Simulation summary

formula & case & theory & remark & result \\
\hline
SiClF2 on the Si-terminated IrSi(011) surface (axes b < a < c) & - & rev-vdW-DF2 & this method missed its lab check; some starts fell apart, so it may be short-lived & formation energy referenced to gas-phase HF, SiH4, HCl and H2 -4.76 eV \\
interstitial H near the interface of nitrided SiO2 on 4H-SiC(11-20) & 5.3 Å into the 4H-SiC from interface 2, bonded to 1 C + 1 Si at charge +1, bonded to 4 Si at charge -1, Fermi level at the VBM of 4H-SiC, against H2 molecules & DFT (r2SCAN) & one site in one model; not checked against measurements & formation energy, charge state +1 1.01 eV; formation energy, charge state 0 2.98 eV \\
Ru(cyclo[CH2CHCHCHCHCH]) adsorbed on Al-terminated RuAl(100) & - & rev-vdW-DF2 & this method missed its lab check & ΔEf (vs. Ru(s), CH4(g), H2(g)) 5.86 eV \\
interstitial molecular O2 in amorphous InGaZnO4 quenched at 270 K/ps & at a site beside a void where it rests at charge 0 as a triplet O2 molecule, with O bonded to In at 2.57 Å, and O bonded to no metal, Fermi level at the conduction band minimum, against O2 gas & DD-PBE0 & a learned potential made the glass; not checked against measurements, and a related check on crystals missed; without dispersion; one site in one model & formation energy of the defect in the 0 charge state 0.52 eV; formation energy of the defect in the -1 charge state -0.67 eV; formation energy of the defect in the -2 charge state -1.34 eV \\
SiHSiH adsorbed on Mo(321) & - & optB88-vdW//rev-vdW-DF2 & the same calculation in rev-vdW-DF2 missed its lab check & formation energy (reference species: SiH4(g), H2(g)) -3.14 eV \\
adsorbed SiClCH3 on Si-terminated NbSi2(10-12) & - & r2SCAN+rVV10//rev-vdW-DF2 & the same calculation in rev-vdW-DF2 missed its lab check & formation energy referenced to gas-phase CH4, SiH4, HCl and H2 -1.28 eV \\
N(CH3)2 adsorbed on Si-terminated TaSi2(10-12) & - & rev-vdW-DF2 & this method missed its lab check & reaction energy to form it from the gases CH4, NH3 and H2 0.60 eV \\
Ir(cyclo[CCHCHCHCH])(C2H4)2 adsorbed on Ir(111) & - & RPBE//rev-vdW-DF2 & the same calculation in rev-vdW-DF2 missed its lab check & ΔEf (vs. Ir(s), CH4(g), H2(g)) 10.78 eV \\
Ti(N(CH3)2) adsorbed on Si-terminated C49-TiSi2(021) (axes a < c < b) & - & RPBE//rev-vdW-DF2 & the same calculation in rev-vdW-DF2 missed its lab check & reaction energy to form it from solid titanium and gaseous CH4, NH3 and H2 0.74 eV \\
C2 adsorbed on Rh(111) precovered with 7.9 O per nm² & 1.01 nm² cell & rev-vdW-DF2 & this method missed its lab check on clean surfaces; the layer rearranges into a higher form than its reference, and a lower one may exist; the search may have missed a lower arrangement of the layer & formation energy (reference species: CH4(g), H2(g)) 5.37 eV; weakening of adsorption relative to the clean surface (positive if weaker) 1.85 eV \\
CH3CH2CH2CH/Ni(111) & - & r2SCAN+rVV10//rev-vdW-DF2 & the same calculation in rev-vdW-DF2 missed its lab check & formation energy (reference species: CH4(g), H2(g)) 2.73 eV \\
TiH(NH2)Cl on the mixed nitrogen/titanium-terminated TiN (100) surface & - & r2SCAN+rVV10//rev-vdW-DF2 & the same calculation in rev-vdW-DF2 missed its lab check & reaction energy to form it from solid titanium and gaseous HCl, NH3 and H2 -3.90 eV \\
N on O's site in amorphous In-Zn oxide (In:Zn = 1:5) & at an O site originally bonded to Zn at 2.00 Å, Zn at 2.11 Å, In at 2.15 Å, In at 2.21 Å, Fermi level at the conduction band minimum, against ½N2 and ½O2 & HSE06 (relaxed in HSE06) & a learned potential made the glass; not checked against measurements, and a related check on crystals missed; one site in one model & formation energy of the defect in the +1 charge state 4.98 eV; formation energy of the defect in the 0 charge state 4.72 eV; formation energy of the defect in the -1 charge state 4.20 eV \\
an O vacancy holding one H in amorphous Ga-Zn oxide (Ga:Zn = 2:1) & mean over 4 sites with 2 Ga + 2 Zn around the site, Fermi level at the conduction band minimum, against ½O2 and ½H2 & hybrid DFT (HSE06) & a learned potential made the glass; not checked against measurements & formation energy of the defect in the +1 charge state 3.75 eV \\
fluorine-on-oxygen substitutional defect in amorphous indium-gallium-zinc oxide (In:Ga:Zn molar ratio of 2:3:1) & mean over sites, Fermi level at the conduction band minimum, against ½F2 and ½O2 & DD-PBE0 & a learned potential made the glass; not checked against measurements; some of its traps are shallow in r2SCAN, and may ionise in a larger cell & formation energy of the defect in the -1 charge state 0.26 eV \\
adsorbed CH3N on Si-terminated Mo3Si(110) & - & RPBE//rev-vdW-DF2 & the same calculation in rev-vdW-DF2 missed its lab check & reaction energy to form it from the gases CH4, NH3 and H2 1.16 eV \\
SiBrCl adsorbed on Si-terminated tetragonal MoSi2(112) & - & rev-vdW-DF2 & this method missed its lab check & formation energy referenced to gas-phase HCl, SiH4, HBr and H2 -2.38 eV \\
adsorbed CH2OH on the Ru/Si-terminated (110) surface of CsCl-type RuSi & - & RPBE//rev-vdW-DF2 & the same calculation in rev-vdW-DF2 missed its lab check & reaction energy to form it from the gases CH4, H2O and H2 2.11 eV \\
Ru(CH3NC(CH3)NCH2)(Me-amd)(CO)2 adsorbed on Ru(10-11) & Me-amd: N,N'-dimethylacetamidinate & optB88-vdW//rev-vdW-DF2 & the same calculation in rev-vdW-DF2 missed its lab check & formation energy relative to Ru(s), CH4(g), NH3(g), H2O(g) and H2(g) 7.66 eV \\
an interstitial N2 molecule in amorphous In-Ga oxide (In:Ga = 1:1) & mean over sites beside voids, Fermi level at the conduction band minimum, against N2 gas & HISS & a learned potential made the glass; not checked against measurements; without dispersion & formation energy of the defect in the 0 charge state 1.38 eV \\
H interstitial in 3:1:2 (In:Ga:Zn) amorphous In-Ga-Zn oxide & mean over sites, Fermi level at the conduction band minimum, against ½H2 & DD-PBE0 & a learned potential made the glass; not checked against measurements & formation energy of the defect in the +1 charge state -0.65 eV; q = -1 formation energy (hydride-only data for q = -1) 0.90 eV \\
SiHOCH(CH2N(CH3)2)(CH3) adsorbed on Ni/Si-terminated NiSi(010) (axes b < a < c) & - & optB88-vdW//rev-vdW-DF2 & the same calculation in rev-vdW-DF2 missed its lab check & E_f vs. CH4(g), NH3(g), H2O(g), SiH4(g) and H2(g) 1.85 eV \\
adsorbed Ta(C2H4)Br4 on Al-terminated Al3Ta(110) & - & rev-vdW-DF2 & this method missed its lab check & reaction energy to form it from solid tantalum and gaseous HBr, CH4 and H2 -3.44 eV \\
SiClOCH(CH2N(CH3)2)(CH3)* on NiSi2(111) (Si-terminated) & - & r2SCAN+rVV10//rev-vdW-DF2 & the same calculation in rev-vdW-DF2 missed its lab check & formation energy (against CH4(g), NH3(g), H2O(g), SiH4(g), HCl(g) and H2(g)) 2.38 eV \\
O-site F in amorphous In-Zn mixed oxide ([In]:[Zn] = 5:1) & at an O site originally bonded to In at 2.06 Å, In at 2.13 Å, In at 2.24 Å, Fermi level at the conduction band minimum, against ½F2 and ½O2 & DFT (r2SCAN) & a learned potential made the glass; not checked against measurements; one site in one model & formation energy of the defect in the +1 charge state -1.88 eV \\
HfNI on the mixed hafnium/nitrogen-terminated HfN (100) surface & - & rev-vdW-DF2 & this method missed its lab check; the program warned about an electronic state & reaction energy to form it from solid hafnium and gaseous HI, NH3 and H2 -2.50 eV \\
CHCO/Pt(111) & - & rev-vdW-DF2 & this method missed its lab check & reaction energy to form it from the gases CH4, H2O and H2 2.41 eV \\
adsorbed Co(PF3) on Si-terminated CoSi2(111) & - & r2SCAN+rVV10//rev-vdW-DF2 & the same calculation in rev-vdW-DF2 missed its lab check & reaction energy to form it from solid cobalt and gaseous HF, PH3 and H2 -3.55 eV \\
O-site N in amorphous Ga-Zn mixed oxide ([Ga]:[Zn] = 1:1) & at an O site originally bonded to Ga at 1.83 Å, Zn at 1.97 Å, Zn at 2.07 Å, Zn at 2.31 Å, Fermi level at the conduction band minimum, against ½N2 and ½O2 & DFT (r2SCAN) & a learned potential made the glass; not checked against measurements, and a related check on crystals missed; one site in one model & formation energy of the defect in the +1 charge state 5.92 eV; formation energy of the defect in the -1 charge state 3.83 eV \\
CH3CH2CH adsorbed on Al/Sc-terminated Al3Sc(111) & - & rev-vdW-DF2 & this method missed its lab check & formation energy (reference species: CH4(g), H2(g)) 1.55 eV \\
CH3C adsorbed on Al/Ni-terminated NiAl(110) & - & rev-vdW-DF2 & this method missed its lab check & formation energy (reference species: CH4(g), H2(g)) 2.10 eV \\
O interstitial in 2:1:3 (In:Ga:Zn) amorphous In-Ga-Zn oxide & at a site where it rests at charge 0 as a peroxide ion, with O bonded to Zn at 1.95 Å, Zn at 2.13 Å, In at 2.24 Å, and O bonded to Zn at 2.02 Å, Ga at 2.16 Å, Zn at 2.47 Å, Fermi level at the conduction band minimum, against ½O2 & HISS & a learned potential made the glass; not checked against measurements, and a related check on crystals missed; a single hole may be bound too weakly; one site in one model; a lower form of another sort isn't counted & formation energy of the defect in the -1 charge state 0.56 eV \\